DFT results

Within DFT (PBE), K2TaNbO6 (Pmm2) (2 + 2 superlattice) is found to have an average distance from Ta to its 6 nearest neighbors of 2.027 Å.

A 2D sheet of zirconium disulfide (ZrS<sub>2</sub>) was studied in DFT-LDA, where its theoretical smallest valence-to-conduction band gap at the same k-point equals 1.562 eV.

Within DFT (PBEsol), FeSeS (Pmn21) (remark: doubtful) is found to have a D<sub>calc</sub> of 6.412 g/cm^3 and a unit-cell parameter b of 4.553 Å.

A 2D sheet of B<sub>2</sub>S<sub>2</sub>Te (two layers, turned 180°, S over S) was studied in PBE+D3(BJ), where its work function Φ equals 3.68 eV.